bcc Mo(100) with a thin SiC capping layer made by melt-quenching, layer with 44 atoms nm⁻², mean of 2 structures, cell cross-section 159 Å² by r2SCAN (remark: a learned potential made the layer; the bare face reconstructs in this cell) => mean Mo–C bond distance across the interface between added atoms and substrate 2.24 Å, mean Mo–Si bond distance across the interface between added atoms and substrate 2.69 Å
amorphous phase of CaSi2, structure obtained by quenching the liquid by PBEsol (remark: a learned potential made the glass) => dens. 2.47 g/cm^3, volume change from the R-3m crystal with as many atoms (uncertain by 0.5 points or more) 1.1 %
monoclinic (P21/c) ZrO2, clamped to the polar phase's (111) plane at +3% biaxial strain, in its own lowest orientation by LDA (remark: not checked against measurements) => smallest pseudocubic lattice constant 4.944 Å, intermediate edge length of the pseudocubic cell 5.100 Å, largest pseudocubic lattice parameter 5.322 Å
reaction MoO2Cl2(AsH3)(g) + e⁻ → MoO2Cl(AsH3)⁻(g) + Cl(g) by B2GP-PLYP-D3(BJ)//ωB97X-D3(BJ) (remark: not checked against measurements; a ground state's spin is unsure) => 0 K thermochemical limit for the reaction 1.89 eV